Simulation summary

With DFT (r2SCAN), we obtain for SrYCuS$_{3}$ (Pnma) (temperature: 600 K) a median speed (heat carriers along the worst direction) of 2.0 km/s and a median lifetime (heat carriers along the worst direction) of 6.9 ps.